Within DFT (PBEsol), GaAlTe2 (gallium aluminum telluride) (No. 140) is found to have a formation energy from the elements of -0.28 eV atom⁻¹.
Within SevenNet-0 (machine-learned potential), chromium disilicide (No. 70) is found to have a formation energy from the elements of -0.41 eV atom⁻¹. In the lab, CrSi2 (P6222) shows a formation enthalpy of -80 kJ/mol, or -0.276 eV/atom (298 K).
Within r2SCAN meta-GGA, Zr4TiNbN6 (zirconium titanium niobium nitride) (No. 38) is found to have a formation energy from the elements of -1.79 eV atom⁻¹.
Nb3WCN2 (No. 44) was studied in r2SCAN meta-GGA, where its formation energy from the elements equals -0.80 eV atom⁻¹.
Ba6SnO8 (barium tin oxide) (No. 225) was studied in r2SCAN meta-GGA, where its formation energy from the elements equals -2.65 eV atom⁻¹.
Within BLYP, intermetallic Ti5Co4Pt (No. 123) (remark: doubtful: it includes the strain energy of another functional's geometry) is found to have a formation energy from the elements of -0.49 eV atom⁻¹.
Within SevenNet-0 (machine-learned potential), MnWN2 (P63/mmc) is found to have a formation energy from the elements of -0.39 eV atom⁻¹.
Within HSE06 hybrid DFT, intermetallic MgPd5In2 (No. 139) is found to have a formation energy from the elements of -0.71 eV atom⁻¹.